DFT results

[HSE06] (11-20) 2H-AlP surface, film thickness 9.7 Å: EA = 3.69 eV
[PBEsol] β-GeTe, neutral tellurium on the germanium site, 32-atom cell, Ge-rich growth conditions: energy of formation = 1.10 eV
[PBE] PdNiGe2 in P21/m: minimum atomic pair distance r_min = 2.358 Å
[r2SCAN] Zn3MgO4 in Pmm2, neutral magnesium monovacancy, 32-atom supercell at -1% (001) epitaxial strain: total spin magnetic moment of the cell = 2 μ_B, largest local magnetic moment (spin contribution) = 0.286 μ_B
[PBEsol] (010) VTiO4 surface in Cmmm, film thickness 9.8 Å: E_surf = 0.53 J/m²
[rev-vdW-DF2] CrOCl in Pmmn, freestanding sheet, number of layers: 2: conduction-band effective mass = 0.98 m_e
[revTPSS] VTaNb4C2N4 in Cm: DOS near EF (about ±0.4 eV) = 0.482 states/eV per atom
[LAK] geversite (PtSb2), substitutional gold impurity at the platinum site, 1 in every 8 substituted (remark: doubtful: it includes the strain energy of another functional's geometry): energy of substitution = 1.66 eV